Calculated properties

Q: What does transition-state theory on rev-vdW-DF2//r²SCAN+rVV10 give for the reaction F* + RuO4 → RuO4F* (bound by one of its O in the place of that F) on amorphous Si₃N₄ surface with 4.3 F atoms and 4.3 NH groups per nm² (1.16 nm² surface unit cell, gas-phase pressure of 10 Pa) (remark: this method missed its lab check on sticking probabilities; a higher saddle may lie on the way; its edge-sharing tetrahedra may be unusually reactive; one patch of a glass that a learned potential made; the slab has a lower form; with estimated vibrations)?
A: The log10 k_fwd (k_fwd in s⁻¹, adsorbed reactant) at 250 °C is -2.8.

Q: What does transition-state theory on ωB97M-V//r²SCAN+rVV10 give for the reaction O-H* + Ru(cymene)(chd) → O-Ru(chd)(cymene·H)* (Ru(cymene)(chd) = (1,3-cyclohexadiene)(p-cymene)ruthenium) at a full inhibitor layer of (dimethylamino)trimethylsilane (bound by SiMe3(NMe2) + H* → SiC3H9* + C2H7N; 0.7 per nm²) on methylated a-SiO₂ (SiOCH model) with 2.8 Si-CH₃ and 1.4 OH per nm² (1.45 nm² surface unit cell, gas-phase pressure of 10 Pa) (remark: not checked against measurements; an unconfirmed saddle; one patch of a glass that a learned potential made; the slab may have a lower form; with estimated vibrations)?
A: The log10 k_fwd (k_fwd in s⁻¹, adsorbed reactant) at 250 °C is -13.1.

Task: estimate the transition-state theory on rev-vdW-DF2//r²SCAN+rVV10 result for the reaction Mo(CO)6 → Mo(CO)5* + CO at a full inhibitor layer of methanethiol (bound by MeSH + OH* → CH3S* + H2O; 4.5 per nm²), less one molecule per cell, on amorphous Al₂O₃ surface with an OH density of 7.2 nm⁻² (1.11 nm² surface unit cell, gas-phase pressure of 10 Pa) (remark: not checked against measurements; from a constrained structure, not a true saddle; one patch of a glass that a learned potential made; the slab has a lower form; with estimated vibrations).
Answer: log10 k_fwd (k_fwd in s⁻¹, adsorbed reactant) at 250 °C -11.3

Q: What does transition-state theory on optB88-vdW//r²SCAN+rVV10 give for the reaction O-H* + Hf(NMe2)4 → O-Hf(NMe2)3* + HNMe2 (Hf(NMe2)4 = tetrakis(dimethylamido)hafnium) at a full inhibitor layer of hexanethiol (bound by HexSH + OH* → C6H13S* + H2O; 4.2 per nm²), less one molecule per cell, on amorphous HfO₂ surface with an OH density of 6.7 nm⁻² (1.19 nm² surface unit cell, gas-phase pressure of 10 Pa) (remark: not checked against measurements; an unconfirmed saddle; one patch of a glass that a learned potential made; with estimated vibrations)?
A: The log10 k_fwd (k_fwd in s⁻¹, adsorbed reactant) at 250 °C is -1.2.

Task: estimate the transition-state theory on optB88-vdW//r²SCAN+rVV10 result for the reaction [S]* + Ru(EtCp)2 → EtCp* + [S]Ru(EtCp)* (Ru(EtCp)2 = bis(ethylcyclopentadienyl)ruthenium) at a full inhibitor layer of butanethiol (bound by BuSH → C4H9* + S* + ½ H2; 2.7 per nm²) on clean W(110) (1.48 nm² surface unit cell, gas-phase pressure of 10 Pa) (remark: not checked against measurements; an unconfirmed saddle; with estimated vibrations).
Answer: log10 k_fwd (k_fwd in s⁻¹, adsorbed reactant) at 250 °C -12.3